First-principles data

- Zn3Si2GeS9, sheet: PET-OMAD-S (machine-learned potential) (remark: doubtful: the cell and its end members may not have kept one structure) ΔE_mix vs. isostructural 2D ZnSiS₃ and 2D ZnGeS₃ -9.761 meV atom⁻¹